{"compound": "Ag3TaTe4", "space_group": "P-43m", "system": "temperature: 900, bands: hse06, carriers: electrons, doping: 19", "method": "AMSET without the carriers' screening of phonons (r²SCAN's bands fitted to HSE06's, with spin-orbit coupling)", "n-type Seebeck coefficient S (10¹⁹ cm⁻³, 900 K, AMSET) [μV K⁻¹]": -539, "maximum n-type power factor at 900 K (AMSET) [μW/(cm K²)]": 11.5, "n-type PF_max at 900 K (AMSET, best axis) [μW/(cm K²)]": 11.5, "AMSET peak σS² along the most favourable axis divided by σS² along the least favourable axis at equal n-type doping and 900 K": 1.0, "maximum figure of merit zT under electron doping at 900 K using an assumed lattice thermal conductivity": 0.85}
{"compound": "PtSnS", "space_group": "R3", "system": "temperature: 300", "method": "Boltzmann equation in r²SCAN", "average lattice thermal conductivity at 300 K (r2SCAN) [W m-1 K-1]": 5.98, "lattice contribution to the thermal conductivity along the least conducting axis at 300 K, calculated by solving the BTE with the r²SCAN functional [W m-1 K-1]": 5.31, "ratio of maximum to minimum directional lattice thermal conductivity at 300 K from the Boltzmann transport equation with the r2SCAN functional": 1.38, "mean relative phonon linewidth at 300 K (r2SCAN) [%]": 0.4, "relative coherence contribution to the lattice thermal conductivity at 300 K (BTE, r2SCAN) [%]": 3.14}
{"compound": "Y3Ta3OsIr4PtSb6", "space_group": "Pmm2", "method": "r2SCAN", "volume per atom [Å^3/atom]": 21.5}
{"compound": "Ca2ReC2", "space_group": "Pnma", "system": "compare: mixture", "method": "BEEF-vdW", "BEEF-vdW formation energy [eV/atom]": -0.044, "standard deviation σ_BEEF of the formation energy E_f [eV/atom]": 0.210, "uncertainty in the energy above the competing-phase mixture [meV/atom]": 101, "ensemble fraction with E < E(competing-phase mixture) [%]": 17}
{"compound": "γ-NaAsSe2", "space_group": "Pc", "method": "r²SCAN+rVV10", "total magnetic moment per atom [Bohr magnetons per atom]": 0.00}
{"compound": "Ir2Pt3P10", "space_group": "Pc", "method": "r2SCAN", "shear modulus μ [GPa]": 135, "tensile modulus [GPa]": 330}
{"compound": "LaAcBeS4", "space_group": "Imma", "method": "r2SCAN", "total magnetic moment per atom [Bohr magnetons per atom]": 0.00}
{"compound": "TiTa4N6", "space_group": "P6322", "system": "gap: HSE06, wavelength: 248, period: 100, width: 30, height: 150", "method": "PBEsol, with independent particles", "film RI at 248 nm": 2.85, "Im(ñ) of the film at 248 nm": 1.81}
{"compound": "LiNi7O8", "space_group": "Fm-3m", "method": "r2SCAN", "remark": "the magnetic order is undecided", "total magnetic moment per atom [Bohr magnetons per atom]": 0.06}
{"compound": "BeI2", "space_group": "Pna21", "method": "r2SCAN", "total magnetic moment per atom [Bohr magnetons per atom]": 0.00}
{"compound": "Cs2InSb2", "space_group": "Cmcm", "system": "temperature: 300", "method": "r²SCAN+rVV10", "phonon thermal conductivity κ_ph in the direction where it is highest, from the Boltzmann equation with r2SCAN at 300 K [W m-1 K-1]": 0.40, "average lattice thermal conductivity κ_L at 300 K without isotope scattering (Boltzmann transport equation, r2SCAN) [W m-1 K-1]": 0.28, "proportion of heat-carrying phonon scattering due to four-phonon interactions in an r2SCAN BTE calculation at 300 K [%]": 19.6, "r2SCAN BTE mean free path Λ_50 at 50% thermal conductivity accumulation at 300 K [nm]": 9.8, "κ_L along a at 300 K (BTE, r2SCAN) [W m-1 K-1]": 0.40, "lattice thermal conductivity along the b axis at 300 K (BTE, r2SCAN) [W m-1 K-1]": 0.15}
{"compound": "BaBi2OF10", "space_group": "P1", "system": "non-spin-polarized", "method": "r²SCAN+rVV10", "heat of formation [eV/atom]": -2.45}
{"compound": "GaSnSbO6", "space_group": "P42nm", "method": "HSE06", "theoretical minimum direct energy gap [eV]": 3.03}
{"compound": "MnV5Cl12", "space_group": "P-3m1", "method": "r²SCAN+U+rVV10", "total magnetic moment per atom [Bohr magnetons per atom]": 0.00}
{"compound": "ordered Ge0.0625Si0.9375C", "space_group": "I-43m", "method": "HSE06", "total magnetic moment per atom [Bohr magnetons per atom]": 0.00}
{"compound": "Ag2ZnSiO4", "space_group": "P21", "method": "r2SCAN", "crystallographic density D_x [g/cm³]": 5.90, "E_compound − E_competing phases [meV/atom]": 26, "E_coh per atom [eV/atom]": 4.50}